First-principles data

At the PBEsol level, a neutral Ta-site vacancy in TaIr$_3$Al$_2$ (P4/mmm) (24-atom cell) shows an average DOS within approximately ±0.4 eV of the Fermi level of 0.399 states/eV per atom.
According to MS-B86bl, a neutral Se-site vacancy in shandite-type Pd$_3$Pb$_2$Se$_2$ (28-atom cell) has an average DOS within approximately ±0.4 eV of the Fermi level of 0.377 states/eV per atom.
At the HSE06 level, P substituting for Se (site 1 of 5) in TaW3Se5Te3 (P3m1) (1 in 15) shows an average DOS within approximately ±0.4 eV of the Fermi level of 0.247 states/eV per atom.
At the MS1 level, Sn substituting for Ga in D03 Fe3Ga (Fm-3m) (12.5% Sn) shows an average DOS within approximately ±0.4 eV of the Fermi level of 0.722 states/eV per atom, a spin polarization near the Fermi level of -41.23 %, a total spin moment per cell of 57.1 Bohr magnetons and a largest on-site spin moment of 2.529 Bohr magnetons.
At the r2SCAN level, a neutral S-site vacancy in Sc$_2$InS$_4$ (I4$_1$/amd) (28-atom cell) shows an average DOS within approximately ±0.4 eV of the Fermi level of 0.296 states/eV per atom.
At the r²SCAN+rVV10 level, W$_2$MoReS$_8$ (Imm2) shows an average DOS within approximately ±0.4 eV of the Fermi level of 0.232 states/eV per atom.
According to PBEsol, a neutral Y-on-Mg antisite in MgY3Pd4 (P4/mmm) (32-atom cell) has an average DOS within approximately ±0.4 eV of the Fermi level of 0.534 states/eV per atom.
At the vdW-DF3-opt2 level, rock-salt AlP (remark: doubtful) shows an average DOS within approximately ±0.4 eV of the Fermi level of 0.320 states/eV per atom.
According to PBEsol, Lu$_5$ScHf$_2$N$_8$ (Immm) has an average DOS within approximately ±0.4 eV of the Fermi level of 0.149 states/eV per atom and a mixing energy relative to Sc$_3$HfN$_4$ and Lu$_3$HfN$_4$ in the Cmmm structure of 14.96 meV/atom.
At the HSE06 level, Zr$_5$NbC$_6$ (C2/m) shows an average DOS within approximately ±0.4 eV of the Fermi level of 0.145 states/eV per atom.
According to PBEsol, MoCrAs3P (Cm) has an average DOS within approximately ±0.4 eV of the Fermi level of 0.420 states/eV per atom and a mixing energy relative to MoCrAs$_4$ and MoCrP$_4$ in the Cm structure of -3.426 meV/atom.
At the r2SCAN level, a neutral Y-site vacancy (site 1 of 4) in Y$_4$ScSe$_7$ (Cm) (36-atom cell) shows an average DOS within approximately ±0.4 eV of the Fermi level of 0.020 states/eV per atom.